crystal; space group; functional; result
C7H7KO6S; P-1; r2SCAN+rVV10 shifted to the HSE06 gap; "refractive index at long wavelengths 1.71; electronic permittivity 2.93; refractive index at 589 nm 1.75; birefringence at long wavelengths 0.302; birefringence at 589 nm 0.353; Abbe number 23"
BaNH; Cmcm; r2SCAN shifted to the HSE06 gap; "refractive index at long wavelengths 2.03; electronic permittivity 4.12; refractive index at 589 nm 2.13; birefringence at long wavelengths 0.052; birefringence at 589 nm 0.048; onset of direct absorption at 1 per μm 2.74 eV"
WSeS; P-6m2; r2SCAN shifted to the HSE06 gap with spin–orbit coupling; "refractive index at long wavelengths 3.41; electronic permittivity 11.7; refractive index at 589 nm 4.16; birefringence at long wavelengths 0.711; birefringence at 589 nm 1.395; onset of direct absorption at 1 per μm 1.74 eV"
CeNaP2O7; Pnma; r2SCAN+U shifted to the HSE06 gap; "refractive index at long wavelengths 1.60; electronic permittivity 2.57; refractive index at 589 nm 1.61; birefringence at long wavelengths 0.013; birefringence at 589 nm 0.013; Abbe number 85"
CuCdSe2O6; P21/c; r2SCAN shifted to the HSE06 gap; "refractive index at long wavelengths 1.86; electronic permittivity 3.45; refractive index at 589 nm 1.89; birefringence at long wavelengths 0.088; birefringence at 589 nm 0.094; Abbe number 35"
CuLuO2; P63/mmc; r2SCAN shifted to the HSE06 gap; "refractive index at long wavelengths 2.08; electronic permittivity 4.34; refractive index at 589 nm 2.16; birefringence at long wavelengths 0.147; birefringence at 589 nm 0.184; Abbe number 19"
AlGaBeSe4; I-4; r2SCAN shifted to the HSE06 gap; "refractive index at long wavelengths 2.46; electronic permittivity 6.04; refractive index at 589 nm 2.60; birefringence at long wavelengths 0.036; birefringence at 589 nm 0.043; Abbe number 13"
Tm2BaO4; Pnma; r2SCAN shifted to the HSE06 gap; "refractive index at long wavelengths 1.94; electronic permittivity 3.77; refractive index at 589 nm 1.97; birefringence at long wavelengths 0.021; birefringence at 589 nm 0.023; Abbe number 45"